Simulation summary

| Formula | Space group | Theory | Result |
|---|---|---|---|
| orthorhombic Cs₂BaNpO₅ | No. 71 | HSE | calculated VBM–CBM gap 3.95 eV |
| tetragonal EuRu₂Si₂ | No. 139 | r²SCAN | μ_0M 0.94 T; P(E_F) 51 % |